First-principles data

1. Cu (space group Fm3̄m), Sc_Cu: r²SCAN (remark: the same calculation in PBEsol missed its lab check) isotropic elastic dipole (positive for lattice expansion) 9.5 eV
2. isolated neutral Rb–I diatomic system, lowest potential curve found, separated-atom asymptote set to zero: scalar-relativistic PBE0 (remark: not checked against measurements) interaction potential at an internuclear distance of 0.3 Å 11396.8 eV, interaction potential at an internuclear distance of 0.35 Å 7805.6 eV, interaction potential at an internuclear distance of 0.4 Å 5384.6 eV, interaction potential at an internuclear distance of 0.45 Å 3828.5 eV, interaction potential at an internuclear distance of 0.5 Å 2823.0 eV, interaction potential at an internuclear distance of 0.6 Å 1645.6 eV
3. oxidation of the Ge–H bond in the SiGe cluster model GeH(SiH₃)(OH)–H by HO₂⁻ in water, +3 explicit H2O, 1 M etchant, 1-step oxidation, alternative to the lowest route found: r²SCAN-D4/SMD//B3LYP-D4 (remark: this method missed its lab check; ωB97M-V's barriers for Ge and SiGe are far above those from measured etch rates) Gibbs free energy barrier at 25 °C (largest rise from the reactants or any preceding minimum) 68.3 kJ mol⁻¹
4. amorphous InGaZnO4 (cooled at 270 K/ps), O atom (bonded to 1 In and 3 Zn at 1.89 to 2.17 Å) (the lower in coupling of 2 such), defect-free, quenched sample 8: r²SCAN (remark: such values missed their lab check; a learned potential made the glass) ¹⁷O NMR quadrupolar coupling parameter C_Q 2.59 MHz, ηQ 0.25
5. the gas-phase dissociative ionization e⁻ + CrOBr → CrBr⁺ + O + 2 e⁻: B2GP-PLYP-D3(BJ)//ωB97X-D3(BJ) (remark: not checked against measurements; spin-contaminated) thermochemical threshold at 0 K 12.68 eV
6. (0001) surface of titanium carrying 0.8 F per nm² on the terrace, etch step *TiF + *F → TiF2(g) (the Ti is an adatom, and takes F from the terrace), lateral cell area of 1.19 nm²: RPBE//r²SCAN+rVV10 (remark: not checked against measurements; its electronic state is in doubt; r2SCAN+rVV10's magnetism here may be an artefact; the open-shell product is less sure) ΔEr for forming the separated products 3.27 eV, desorption energy of the gaseous reaction product 2.73 eV, desorption energy of the gaseous product relative to its most stable adsorbed state found 3.26 eV
7. Hf₀.₅Zr₀.₅O₂ (polar orthorhombic, No. 29) doped with La and Ta on 6.25% and 6.25% of the cation sites respectively, zero external stress, single Hf₁₄Zr₁₄La₂Ta₂O₆₄ SQS cell, concerted ferroelectric switching by O migration across the cation layers via Pbcm: PBEsol (remark: the same calculation in r2SCAN+rVV10 missed its lab check; real films switch at far lower fields) intrinsic Ec from the steepest slope of the path (forward) 16.7 MV/cm, Ec,int from the path's maximum slope, backward direction 15.9 MV/cm
8. gas-phase dissociation Ru(dmpd)2⁺ → Ru(dmpd)⁺ + dmpd, dmpd: 2,4-dimethylpentadienyl: ωB97M-V//ωB97X-D3(BJ) (remark: not checked against measurements) dissociation energy D_0 3.89 eV
9. gaseous CH3CF3⁺, doublet, cation of: 1,1,1-trifluoroethane: ωB97X-D3(BJ) r(C–H) 1.089 Å, C–C separation 1.968 Å, r(C–F) 1.279 Å
10. gas-phase electron-impact dissociative ionization GaCl(OH₂) + e⁻ → Cl⁺ + Ga(OH₂) + 2e⁻: ωB97M-V//ωB97X-D3(BJ) (remark: not checked against measurements) thermochemical threshold at 0 K 17.86 eV
11. YIrGe₂ (space group Immm), crystal structure from r²SCAN, cell edges a, b, c in order of increasing length: LAK + Boltzmann transport with a constant mean free path (remark: the same calculation in r2SCAN missed its lab check; so anisotropic that a polycrystal's value can lie far from the mean) single-band carrier concentration at 295 K from the absolute value of the mean RH 1.18 ×10²² cm⁻³, 295 K Hall mobility per nm of MFP 2.05 cm²/(V s)
12. β-Ga₂O₃ (space group C2/m), As_O, O site surrounded by 4 Ga atoms averaging 2.01 Å away, m_tot(q = +3) = 0 μB, m_tot(q = +2) = 1 μB, q = +2 not in its ground-state configuration: DD-r²SCAN (remark: it has rearranged away from the named sites; one charge is never the lowest (negative U); such values missed their lab check) lattice relaxation energy in charge state +3, starting from the relaxed structure of charge state +2 2.05 eV, SHR in charge state +3, from the geometry of charge state +2 57, effective vibrational quantum ħΩ at charge +3 along the generalized coordinate Q between charge states +3 and +2 33 meV, effective vibrational quantum ħΩ at charge +2 along the generalized coordinate Q between charge states +3 and +2 35 meV
13. clean Si(001)-2×1 at an in-plane strain of −1.5%, reaction SiH3CH3(g) → SiH2CH3* + H* (dissociative adsorption) at the two atoms of one dimer (bare Si and bare Si), 2.29 nm² slab cell: r²SCAN+rVV10 (remark: not checked against measurements) adsorption energy of the reactant before it reacts (negative values mean binding) -0.58 eV, reaction energy from separated reactants to product -2.32 eV
14. O interstitial in an amorphous In-Ga mixed oxide (In:Ga = 1:2 by moles of metal), site forming a peroxide in charge state 0, one O bonded to Ga (1.95 Å) and In (2.25 Å), the other to Ga (1.97 Å) and In (2.30 Å): DD-PBE0 (remark: a learned potential made the glass; not checked against measurements, and a related check on crystals missed; a single hole may be bound too weakly; one site in one model; includes a lasting rearrangement of the glass; a lower form of another sort isn't counted) effective correlation energy U_eff -0.99 eV
15. gas-phase reaction Pt(MeCp)Me3 + HF → Pt(MeCp)Me2F + CH4: CCSD(T)//PBE0-D3(BJ) (remark: not checked against measurements; the barrier from the reactants' complex may be much higher) single-step enthalpy barrier at 298 K from separated reactants 158.6 kJ mol⁻¹
16. gaseous guan, name: the neutral radical of the N,N'-diisopropyl-2-dimethylamidoguanidinato ligand: ωB97M-V without VV10//ωB97X-D3(BJ) net dipole moment 1.49 D
17. rutile-type TiO₂–SiO₂ superlattice with (101) interfaces, (m, n) = (1, 1) cation planes, stress σ = 0, SG P21, ideal rutile basis: LDA (remark: the same calculation in PBEsol on the r2SCAN+rVV10 structure missed its lab check) electronic contribution to the permittivity along a 5.54, bb component of the electronic dielectric tensor 5.53, high-frequency dielectric constant along c 6.26
18. an adlayer of atomic Ni on Al/Ni-terminated NiAl(110), 0.94 nm² cell: optB88-vdW//rev-vdW-DF2 (remark: not checked against measurements; lies above a mixture of thinner and denser layers in rev-vdW-DF2; the program warned about an electronic state) mean energy of formation per adsorbate from Ni(s) at 10.7 per nm² 0.39 eV, mean energy of formation per adsorbate from Ni(s) at 14.9 per nm² 0.25 eV
19. Mo(111) with adsorbed MoBr₃: rev-vdW-DF2 (remark: some starts fell apart, so it may be short-lived) adsorption-induced change in zero-point energy 0.02 eV, q_Bader(ads) -1.33 e, ΔΦ upon adsorption (1 adsorbate per 1.2 nm²) 0.00 eV, upper end of the adsorbate's harmonic vibrational spectrum 224 cm⁻¹
20. gas-phase ion-pair formation e⁻ + GaCl2(NEtMe) → GaCl(NEtMe)⁺ + Cl⁻ + e⁻: r²SCAN-D4//ωB97X-D3(BJ) (remark: not checked against measurements) thermochemical threshold at 0 K 7.70 eV
21. unimolecular decomposition TiF₄(AsH₃)⁻ → F + TiF₃(AsH₃)⁻ in vacuum: ωB97M-V//ωB97X-D3(BJ) (remark: not checked against measurements) dissociation energy D_0 6.33 eV
22. bond scission of adsorbed SiHF that gives SiF* and H* on rhodium (211): rev-vdW-DF2 (remark: not checked against measurements) reaction energy with each species adsorbed separately -1.19 eV
23. isolated GaN(0001) slab of 6 cation planes built from the P6_3mc wurtzite phase, pristine surface: r²SCAN+rVV10 (remark: not checked against measurements) avg. bond length (cation layer no. 1 from the +P surface) 1.933 Å, avg. bond length (cation layer no. 2 from the +P surface) 1.946 Å, avg. bond length (cation layer no. 3 from the +P surface) 1.942 Å, avg. bond length (cation layer no. 4 from the +P surface) 1.942 Å, avg. bond length (cation layer no. 5 from the +P surface) 1.933 Å, avg. bond length (cation layer no. 6 from the +P surface) 1.895 Å
24. GeTe (space group R3m), polar rhombohedral structure, in tension along [0001], other stresses relaxed: r²SCAN true tensile stress σ at ε = 8.8% 1.16 GPa, true tensile stress σ at ε = 10% 1.20 GPa, true tensile stress σ at ε = 11% 1.23 GPa, true tensile stress σ at ε = 12.5% 1.19 GPa, true tensile stress σ at ε = 15% 1.17 GPa
25. the reaction (Cp)* → cyclo[CCHCHCHCH]* + H* on Ni/Si-terminated NiSi(010) (axes b < a < c): rev-vdW-DF2 (remark: not checked against measurements) reaction energy with each species adsorbed separately 0.31 eV
26. silyl-transfer reaction IrCl₃ + Si₂H₆ → Ir(SiH₃)Cl₂ + SiH₃Cl in the gas phase: PW6B95-D3(BJ)//ωB97X-D3(BJ) (remark: not checked against measurements; strong spin-orbit coupling is left out) ΔH of reaction at 298 K -173.5 kJ mol⁻¹
27. reaction RuCp2* → Ru(cyclo[CCHCHCHCH])(Cp)* + H* on Ru(0001) precovered with 5.0 O per nm², simulation cell of 1.59 nm² in the surface plane: optB88-vdW//rev-vdW-DF2 (remark: the same calculation in rev-vdW-DF2 missed its lab check on clean surfaces' barriers) barrier height from the adsorbed reactant to the transition state 0.45 eV, ΔEa,app (covered − clean), with gas-phase reference states 0.11 eV
28. an isolated pair of neutral Sc and La atoms, lowest electronic state found, relative to the separate atoms: scalar-relativistic CCSD(T) (remark: not checked against measurements; less sure, as one determinant describes the pair poorly) interaction potential at an internuclear distance of 1.3 Å 52.80 eV, interaction potential at an internuclear distance of 1.5 Å 24.21 eV
29. the gas-phase dissociative electron attachment e⁻ + Ge(vinyl) → Ge⁻ + C2H3: ωB97M-V//ωB97X-D3(BJ) (remark: not checked against measurements) thermochemical threshold at 0 K 1.86 eV
30. W(110) clean surface, reaction Cl* + H* → HCl (ligand's removal by adsorbed hydrogen; following HCl → Cl* + H*), 1.13 nm² slab cell: transition-state theory on rev-vdW-DF2//r²SCAN+rVV10 (remark: not checked against measurements; the products lie above the transition state) log10 k (k in s⁻¹) at 100 °C -17.2, log10 k (k in s⁻¹) at 200 °C -10.4, log10 k (k in s⁻¹) at 300 °C -6.0, log10 k (k in s⁻¹) at 400 °C -2.8
31. gas-phase reaction BiH2(SH) → BiH2 + SH: a collision-limit estimate on r²SCAN-D4//PBE0-D3(BJ) (remark: not checked against measurements) common logarithm of an upper bound on the high-pressure-limit rate constant in s⁻¹ at 200 °C -7.6, common logarithm of an upper bound on the high-pressure-limit rate constant in s⁻¹ at 300 °C -3.3, common logarithm of an upper bound on the high-pressure-limit rate constant in s⁻¹ at 400 °C -0.4
32. clean Co(0001) surface, F atom (in F5Mo; bonded to Mo, and to Co of the surface; F-Mo 2.04 Å, F-surface Co 2.02 Å; one of 2 alike) of reacted MoF6 (split into F5Mo (on Co) and F (on Co)), 1.19 nm⁻² coverage: r²SCAN+rVV10 (remark: other products may be lower) vertical position with respect to the top non-H surface atom prior to adsorption 2.1 Å